r2SCAN predicts that Chevrel-phase Mo$_3$Se$_4$ has a spin polarisation of the current, negative for the minority spin of 0.00 %, a lowest plasma frequency of any direction of 0.71 eV, a highest plasma frequency of any direction of 1.10 eV, a resistivity times mean free path of 82.6 10⁻¹⁶ Ω m², a resistivity times mean free path, along the best axis of 69.9 10⁻¹⁶ Ω m² and a resistivity times mean free path, along the worst axis of 129.6 10⁻¹⁶ Ω m².

r2SCAN+rVV10 gives the (10-2) surface of YSb$_3$S$_6$ [P2$_1$/m] a surface energy of 0.3 J/m2.